{"formula": "Pd4Pt4Ag", "sg": "I4/mmm", "xc": "r2SCAN+SOC", "remark": "doubtful: it includes the strain energy of another functional's geometry", "ΔH_mix relative to Pt8Ag (I4/mmm) and Pd8Ag (I4/mmm) [meV per atom]": -32.66}